Ni4PdCu3 [No. 13]
functional: DFT (r2SCAN)
density of states at the Fermi level: 0.88 per eV per atom

Ac2AgIn3 [No. 8]
functional: DFT (r2SCAN)
density of states at the Fermi level: 0.52 per eV per atom

Sr3IrCu [No. 59]
functional: DFT (r2SCAN)
density of states at the Fermi level: 0.27 per eV per atom

Ir2Zn2B [No. 63]
functional: DFT (r2SCAN)
density of states at the Fermi level: 0.24 per eV per atom

Sc3Zr4Al [No. 71]
functional: DFT (r2SCAN)
density of states at the Fermi level: 0.80 per eV per atom

ScHf2Rh [Immm]
functional: DFT (r2SCAN)
density of states at the Fermi level: 0.62 per eV per atom

MgPdGa2 [No. 63]
functional: DFT (r2SCAN)
density of states at the Fermi level: 0.28 per eV per atom

Sr2ScRh4Sb3 [No. 115]
functional: DFT (r2SCAN)
density of states at the Fermi level: 0.47 per eV per atom

LaGaSi [I41md]
functional: DFT (r2SCAN)
density of states at the Fermi level: 0.26 per eV per atom

FeRh2Ir [No. 65]
functional: DFT (r2SCAN)
density of states at the Fermi level: 0.87 per eV per atom

Ta2Co5AlB2 [No. 127]
functional: DFT (r2SCAN)
density of states at the Fermi level: 0.50 per eV per atom

Sc2FePt3Si4 [No. 115]
functional: DFT (r2SCAN)
density of states at the Fermi level: 0.46 per eV per atom

BaLaB12 [No. 123]
functional: DFT (r2SCAN)
density of states at the Fermi level: 0.081 per eV per atom

BaIrIn [No. 12]
functional: DFT (r2SCAN)
density of states at the Fermi level: 0.57 per eV per atom

YAu4 [I4/m]
functional: DFT (r2SCAN)
density of states at the Fermi level: 0.30 per eV per atom

ZrPdPtAl [No. 216]
functional: DFT (r2SCAN)
density of states at the Fermi level: 0.57 per eV per atom

YRh2Zn [No. 225]
functional: DFT (r2SCAN)
density of states at the Fermi level: 0.51 per eV per atom

SrPdPt2Ga4 [No. 166]
functional: DFT (r2SCAN)
density of states at the Fermi level: 0.28 per eV per atom

MgZn13 [No. 226]
functional: DFT (r2SCAN)
density of states at the Fermi level: 0.12 per eV per atom

Pd6Cu5Bi [Cmmm]
functional: DFT (r2SCAN)
density of states at the Fermi level: 0.31 per eV per atom

LaIr2AlB [No. 63]
functional: DFT (r2SCAN)
density of states at the Fermi level: 0.51 per eV per atom

KLi4Ag3Cl12 [No. 204]
functional: DFT (r2SCAN)
density of states at the Fermi level: 0.74 per eV per atom

Zr4InC2As [No. 187]
functional: DFT (r2SCAN)
density of states at the Fermi level: 0.41 per eV per atom

Mn3As2 [No. 36]
functional: DFT (r2SCAN)
density of states at the Fermi level: 0.22 per eV per atom

Ta2NbTe6 [C2/m]
functional: r2SCAN+rVV10
density of states at the Fermi level: 0.36 per eV per atom

La2AgAu4Zn3 [No. 115]
functional: DFT (r2SCAN)
density of states at the Fermi level: 0.58 per eV per atom

LaPt2GaAl [No. 119]
functional: DFT (r2SCAN)
density of states at the Fermi level: 0.61 per eV per atom

AuSnP2 [No. 12]
functional: DFT (r2SCAN)
density of states at the Fermi level: 0.24 per eV per atom

CaGaSi [No. 194]
functional: DFT (r2SCAN)
density of states at the Fermi level: 0.32 per eV per atom

Au2BiSb2 [R-3m]
functional: r2SCAN+rVV10
density of states at the Fermi level: 0.45 per eV per atom

Sr2Ga2Sn3 [No. 12]
functional: DFT (r2SCAN)
density of states at the Fermi level: 0.31 per eV per atom

TiRuRh6 [No. 123]
functional: DFT (r2SCAN)
density of states at the Fermi level: 0.82 per eV per atom